Simulation summary

Pd6InSb (P4/mmm) by r²SCAN => lattice constant a 5.667 Å, lattice constant c 3.998 Å
Zn$_{2}$IrY$_{8}$ (C2/m) by r²SCAN => lattice constant a 17.67 Å, lattice constant b 5.112 Å, lattice constant c 6.720 Å, density 5.857 g/cm³, mean distance to the nearest neighbour 2.879 Å, β of the conventional cell 105.0 °
AuPd$_{2}$RhMg$_{4}$ (R$\bar{3}$m) by r²SCAN => lattice constant a 4.469 Å, lattice constant c 21.92 Å, density 8.014 g/cm³, mean distance to the nearest neighbour 2.689 Å, shortest distance between two atoms 2.670 Å
Nb$_{2}$Ti$_{3}$CN$_{4}$ (C2/m) by r²SCAN => lattice constant a 10.20 Å, lattice constant b 3.050 Å, lattice constant c 7.505 Å, β of the conventional cell 119.6 °